We ran r2SCAN + Kubo-Greenwood on PBEsol geometries on randomly placed Mo atoms on Al sites in RuAl in Pm-3m (6.1 per 100 lattice sites, or 12% of the Al sites, atoms at rest, averaged over directions) (remark: not checked against measurements) and found that its residual resistivity ρ_0 is 35.5 μΩ cm and its ratio of residual resistivity ρ_0 to defect content is 5.8 μΩ cm per % of sites.

We ran LAK + Landauer transport on the Σ67 (337)[1-10] symmetric tilt grain boundary in fcc Ag (remark: the same calculation in r2SCAN missed its lab check; a lower structure may exist; may depend on the cell's size; the boundary changed form in its last relaxation) and found that its resistance–area product (RA) is 0.0867 fΩ m², its 1 − T̄ (T̄ = mean electron transmission probability) is 7.01 % and its specific Landauer conductance (per unit area) is 0.8090 ×10¹⁵ S/m².

When the band of the Hf-O stretch of OH bonded to Hf (mixed with the torsion of OH bonded to Hf; one mode per cell) at the reacting site before the step OH* + CF3COOH → O2CCF3* + H2O on hydroxylated monoclinic HfO2(-111) with terminal and bridging OH densities of 2.3 and 2.3 nm⁻² respectively (1.3 nm² supercell) is calculated with PBEsol (remark: not checked against measurements), the integrated IR absorption intensity per cell, polarised along the surface normal is 29 km/mol.

When the gas-phase reaction MoOF4 + B(OH)(OSiH3)2 → MoO(OB(OSiH3)2)F3 + HF (second reactant: a molecular model of boron's hydroxyl; surface modeled: silica) is calculated with ωB97X-D3(BJ) (remark: the new group bends back onto the metal, which a surface may not allow), the S(products) − S(reactants) at 298 K and 1 bar is -31.8 J/(mol K) and the ZPE correction to ΔH_rxn is -8.2 kJ mol⁻¹.

When a neutral Cs atom interacting with a neutral Re atom in vacuum (lowest-lying state found, central collision (b = 0), energy in the centre-of-mass frame) is calculated with scalar-relativistic MP2 (remark: not checked against measurements; lacks spin-orbit coupling, which matters here), the internuclear separation at closest approach for E = 30 eV is 1.577 Å and the internuclear separation at closest approach for E = 100 eV is 1.284 Å.

We ran ωB97X-D3(BJ) on a gas-phase ligand-exchange intermediate (reactants GaF3 + AlCl3, products GaClF2 + AlCl2F) (on the singlet surface, new bonds made with the old ones still present) and found that its separation of the aluminum and fluorine atoms between which the reaction forms a bond is 1.78 Å and its Mayer bond order (MBO) of the Al–F bond created during the reaction is 0.69.

When an O atom (bonded to 3 In and 1 Zn; 3.34 Å from the defect) at interstitial H (charge -1; as H on metal; nearest metals In at 1.8 Å, In at 2.1 Å, In at 2.9 Å, In at 2.9 Å and In at 3.2 Å) in amorphous phase of In-Ga-Zn-O with 10:1:1 cation stoichiometry is calculated with LAK on r2SCAN geometries (remark: such values missed their lab check; a learned potential made the glass; usually not the lowest form at this charge), the C_Q(¹⁷O) is 3.32 MHz.

We ran LDA on r2SCAN+rVV10 geometries on a short-circuited Pt(001)/PbTiO3(001)/Pt(001) capacitor with a tetragonal P4mm film (17 cation planes thick, ending in TiO2, fcc Pt strained to fit the film, abrupt single-domain model, with Sn in place of all the outermost cations at its top interface) (remark: not checked against measurements; carriers spilled into the film in r2SCAN+rVV10, so barriers and fields reflect a pinned band edge, not the interface) and found that its difference in electron barrier height averaged over both contacts (upward minus downward polarisation) is 1.06 eV.

We ran r2SCAN+rVV10 on atomic H adsorbed on fluorinated α-Al2O3(0001), with 15.3 bridging F per nm² (coverage of 0.73 × 10¹⁴ cm⁻²) and found that its shortest non-bonded adsorbate H to surface F distance is 2.90 Å.

When the gas-phase reaction BiH2(tBu) → BiH + isobutane is calculated with transition-state theory on ωB97M-V//PBE0-D3(BJ) (remark: not checked against measurements; the products need a change of spin), the common logarithm of the unimolecular rate coefficient in the high-pressure limit (s⁻¹), 200 °C is -3.1, the common logarithm of the unimolecular rate coefficient in the high-pressure limit (s⁻¹), 300 °C is -0.2 and the common logarithm of the unimolecular rate coefficient in the high-pressure limit (s⁻¹), 400 °C is 1.8.

When an O atom (bonded to 3 In and 1 Ga; 3.87 Å from the defect) at an O vacancy (charge +2; the missing O was bonded to 1 In and 3 Ga; nearest metals Ga at 2.2 Å, In at 2.3 Å, Ga at 2.5 Å, Ga at 2.6 Å and Ga at 3.0 Å) in amorphous In-Ga-Zn oxide (In:Ga:Zn = 1:3:2) is calculated with HSE06 on r2SCAN geometries (remark: such values missed their lab check; a learned potential made the glass), the C_Q(¹⁷O) is -3.38 MHz.

We ran scalar-relativistic r2SCAN on an isolated pair of neutral K and Ag atoms (lowest electronic state found, spin-unrestricted) and found that its mean-square total spin ⟨S²⟩ at a distance of 2 Å is 0.00, its mean-square total spin ⟨S²⟩ at a distance of 2.2 Å is 0.00 and its mean-square total spin ⟨S²⟩ at a distance of 2.4 Å is 0.00.

When an N atom (bonded to 2 C and Sn; one of 3 alike) of intact adsorbed Sn(NMe2)4 on amorphous Si3N4 surface with 4.3 NH2 and 4.3 NH groups per nm² (coverage 0.86 × 10¹⁴ cm⁻²) is calculated with PBEsol ΔSCF on r2SCAN+rVV10 geometries (remark: not checked against measurements; one small patch, and a learned potential made the glass; the surface is metastable, as it has a lower form; partly dissociated, with a bond stretched by over 18%; a bond of the surface opens), the N 1s core-electron binding energy shift (ΔCEBE) relative to N attached to 2 C and one Sn in gaseous Sn(N(CH3)2)4 is -0.99 eV.

We ran RPBE on an O vacancy near the interface of Al2O3 on Al0.25Ga0.75N(0001) (0.8 Å into the amorphous Al2O3 from interface 1, the Ga face, (0001), of Al0.25Ga0.75N against Al2O3, total charge 0, reaction: the O vacancy + H2 → 2 H on its cations) (remark: one path at one site in one model; an end point may not be fully relaxed; the path dips below its end; the products have a lower arrangement; not checked against measurements) and found that its energy of the reaction-path end point relative to the neutral site and H2 at infinite separation is 1.27 eV.

When the 24 Ga atoms in InGaZnO4 (amorphous) (melt-quench model no. 5, without defects) is calculated with r²SCAN (remark: not checked against measurements; a learned potential made the glass), the mean initial-state 1s binding energy of the 18 Ga atoms bound to 4 O minus that of all Ga atoms is -0.01 eV and the mean initial-state 1s binding energy of the 5 Ga atoms bound to 5 O minus that of all Ga atoms is 0.11 eV.

When gaseous IrCp(CO)(OH2) (name: aqua(carbonyl)(cyclopentadienyl)iridium) is calculated with binary-encounter-Bethe (BEB) theory on Hartree-Fock orbitals with an ωB97M-V threshold (remark: not checked against measurements; Hartree-Fock's electronic state may differ from DFT's), the Maxwellian-averaged ionization rate coefficient at an electron temperature of 2 eV is 1.7e-15 m³/s, the Maxwellian-averaged ionization rate coefficient at an electron temperature of 3 eV is 8.4e-15 m³/s, the Maxwellian-averaged ionization rate coefficient at an electron temperature of 5 eV is 3.9e-14 m³/s and the Maxwellian-averaged ionization rate coefficient at an electron temperature of 10 eV is 1.7e-13 m³/s.

When amorphous indium zinc oxide (In:Zn = 1:5 in atomic ratio) with interstitial hydrogen (6-site average, hydroxyl O surrounded by 1 In and 2 Zn) is calculated with HSE06 (remark: a learned potential made the glass; not checked against measurements), the lowest barrier for a single proton hop to another O in the +1 charge state is 0.72 eV.

When the surface reaction Co(CO)3(NO)_ads → Co(CO)2(NO)_ads + CO_ads over Co(0001) is calculated with r2SCAN+rVV10//rev-vdW-DF2 (remark: this method puts whole depositions too far uphill; a ligand is bound by another atom than usual), the ΔE_rxn (species adsorbed separately) is 0.01 eV.

We ran PBEsol on the C11b WSi2 (413) twin boundary (remark: not checked against measurements) and found that its grain boundary formation energy is 2.230 J m⁻².

When wurtzite GaN with Lu on 8.33% of the cation sites ((0001) film at +3% biaxial strain, one quasi-random Ga44Lu4N48 cell) is calculated with r2SCAN+rVV10, the effective coordination number of gallium is 4.0, the mean bond length around Ga is 1.978 Å, the effective coordination number of lutetium is 4.0, the mean bond length around Lu is 2.181 Å, the effective coordination number of nitrogen is 3.9 and the mean bond length around N is 1.987 Å.

When the reaction B2H6(g) → BH3* + BH3(g) (dissociative adsorption) at two bonded surface atoms (bare Si and bare Si) on H/Si(110) surface, H-covered everywhere but the reaction site (surface cell area 1.25 nm²) is calculated with RPBE//r2SCAN+rVV10 (remark: r2SCAN+rVV10 missed its lab check on barriers; the products lie above the transition state; the saddle covers only part of the step), the activation energy from the adsorbed state is 0.29 eV, the E_TS relative to separated reactants is 0.46 eV and the energetic span δE, max(E_j − E_i) with state j after state i, desorption included is 0.56 eV.

We ran harmonic transition-state theory on r2SCAN+rVV10//rev-vdW-DF2 on the elementary step Al(CH3)2Cl* + TaCl5* → Al(CH3)2Cl2* + TaCl4* on Al-terminated Al3Ta(110) (remark: the same calculation in rev-vdW-DF2 missed its lab check on barriers; further bonds break past the saddle) and found that its common logarithm of the rate constant of the forward reaction in s⁻¹ per site, at 200 °C and unit coverages is 4.6, its common logarithm of the rate constant of the forward reaction in s⁻¹ per site, at 300 °C and unit coverages is 6.1 and its common logarithm of the rate constant of the forward reaction in s⁻¹ per site, at 400 °C and unit coverages is 7.1.

We ran r²SCAN on interstitial B at the coincidence interface of C54 TiSi2(001) with bcc Ta(110) (solute coverage of one atom per 1.18 nm², 6 surface cells matched to 15, twisted by 10.7°, Ta under 1.6% and 0.2% strain, shortest axis taken as a and longest as c) (remark: this method missed its lab check; an idealized interface, with no sites tried inside the Ta; the conductor would break within itself first) and found that its solute-induced change in the work of separation per solute atom in the Rice-Wang model, solute on the TiSi2 side after fracture (negative = embrittling) is 0.24 eV and its change in work of separation per unit area, solute on the TiSi2 fracture surface is 0.03 J m⁻².

We ran PBEsol + defect scattering theory on interstitial O in Cu3Al in Pmmn (with the a axis shorter than b) (remark: not checked against measurements) and found that its orientationally averaged specific residual resistivity (dilute limit) is 11.1 μΩ cm per at.%.

We ran ωB97M-V/SMD//B3LYP-D4 on H3PO4-mediated Si–N bond hydrolysis in Si(NH2)3–NHCH3 (SiCN cluster model) in water (extra explicit waters: 3, etchant: 1 M, mechanism: associative) (remark: this method missed its lab check) and found that its relative electronic energy of the pre-reactive complex (separated reactants set to zero) is -95.4 kJ mol⁻¹, its ΔE_elec of TS1 (Si-O formation) vs. separated reactants is -82.4 kJ mol⁻¹, its ΔE_el (separated reactants → INT1 adduct) is -113.1 kJ mol⁻¹, its electronic energy ΔE of the second TS (transfer of 2 H) measured from the separated reactants is -93.4 kJ mol⁻¹, its electronic energy change on forming the second intermediate (an adduct) from the isolated reactants is -170.0 kJ mol⁻¹ and its electronic energy change from the separated reactants to transition state 3 (Si-N bond dissociation) is -114.0 kJ mol⁻¹.

When MoF2* on C-precovered Mo(110), 10.7 C nm⁻² (1.12 nm² surface supercell) is calculated with r2SCAN+rVV10//rev-vdW-DF2 (remark: the same calculation in rev-vdW-DF2 missed its lab check on clean surfaces; the surface itself rearranges; the layer rearranges into a higher form than its reference, and a lower one may exist; the layer has a lower arrangement that the search missed; may include a further rebuilding of the surface), the ΔE_f (vs. Mo(s), HF(g), H2(g)) is -4.35 eV and the adsorption energy difference from the bare surface (positive if weaker) is -2.22 eV.

We ran LAK on r2SCAN geometries on an O atom (bonded to 2 In and 1 Zn at 1.96 to 2.14 Å) in amorphous In-Zn-O with In:Zn = 1:1 (melt-quench model no. 1, without defects) (remark: such values missed their lab check; a learned potential made the glass) and found that its C_Q(¹⁷O) is 3.93 MHz.

We ran a collision-limit estimate on r2SCAN-D4//PBE0-D3(BJ) on the gas-phase reaction TaCl4(OMe) → TaCl3(OMe) + Cl (remark: not checked against measurements) and found that its maximum possible log10 k∞ at 200 °C, k∞ in s⁻¹ is -25.5, its maximum possible log10 k∞ at 300 °C, k∞ in s⁻¹ is -18.1 and its maximum possible log10 k∞ at 400 °C, k∞ in s⁻¹ is -12.8.

When the gas-phase reaction IrF6 + N2H4 → Ir(NH2NH)F5 + HF is calculated with PW6B95-D3(BJ)//ωB97X-D3(BJ) (remark: the same calculation in ωB97M-V missed its lab check on activation energies; strong spin-orbit coupling is left out), the quartet-path enthalpy barrier at 298 K measured from the separated reactants is -49.5 kJ mol⁻¹.

We ran r²SCAN on C substituting for Si at the Σ5 (310)[001] symmetric tilt grain boundary in fluorite CoSi2 (one solute atom per 0.89 nm²) (remark: not checked against measurements; the host has moments that may be an artifact; the fracture surfaces are metastable) and found that its free-surface minus interface segregation energy per solute atom (Rice-Wang, negative = embrittling), with the most stable site on either fracture surface is -0.16 eV, its areal change in separation energy caused by the solute, for the most favorable site on either fracture surface is -0.03 J m⁻² and its E_seg^FS (substitutional in bulk CoSi2 → lowest-energy site on either fracture surface, negative = bound) is -2.29 eV.

We ran ωB97X-D3(BJ) on gaseous Si(nBu)Cl2⁻ (singlet, anion of: butyldichlorosilicon) and found that its Si partial atomic charge (Hirshfeld) is -0.07 e, its Hirshfeld charge on the butyl ligand is -0.29 e and its Hirshfeld charge q(Cl) per atom is -0.32 e.

We ran ωB97M-V//ωB97X-D3(BJ) on e + TaOI2 → O + TaI2+ + 2e (dissociative ionization, gas phase) (remark: not checked against measurements) and found that its thermochemical reaction threshold ΔE(0 K) is 15.49 eV.